Computed values

Task: estimate the PET-OMAD-S (machine-learned potential) result for NbTi2SiC4 (#156).
Answer: lowest optical phonon at the zone centre (negative if imaginary) 94.43 cm⁻¹

Q: What does PET-OMat-S (machine-learned potential) give for ordered Hf0.5Zr0.5NbSn (#107)?
A: The lowest optical phonon at the zone centre (negative if imaginary) is 68.10 cm⁻¹.

Q: What does SevenNet-l3i5 (machine-learned potential) give for Ti4Fe5Al (#123)?
A: The lowest optical phonon at the zone centre (negative if imaginary) is 72.86 cm⁻¹.

Task: estimate the PBEsol result for Mn4Fe2PtNi3 (#99).
Answer: lowest optical phonon at the zone centre (negative if imaginary) 77.92 cm⁻¹